Calculated properties

Task: estimate the r²SCAN result for the 14 Zn atoms in amorphous indium gallium zinc oxide with an atomic ratio of In:Ga:Zn = 3:1:1 (sample 6, generated by quenching, no defect introduced) (remark: such values missed their lab check; a learned potential made the glass).
Answer: mean absolute ⁶⁷Zn quadrupolar coupling constant C_Q over all sites 21.0 MHz and mean zinc-67 quadrupolar coupling magnitude C_Q for the 11 atoms with 4 oxygen nearest neighbours 18.7 MHz

Task: estimate the HSE result for the complex formed by Sr replacing Zr and a vacancy on the O sublattice in baddeleyite (ZrO₂) (charge -1, spin 1/2, on the O site with 3 Zr at a mean 2.09 Å, about C1 symmetry, nucleus: O with 4 Zr at 2.17 to 2.30 Å, 2.18 Å from the atom with the most spin).
Answer: ¹⁷O hyperfine coupling (Axx + Ayy + Azz)/3 -23.2 MHz, anisotropic ¹⁷O hyperfine coupling constant b (A∥ = a + 2b) -2.13 MHz, e²qQ/h for ¹⁷O -0.92 MHz, ηQ 0.39, Voronoi spin population of the atom 0.017 electrons and integrated s spin density inside the atomic PAW sphere 0.003 electrons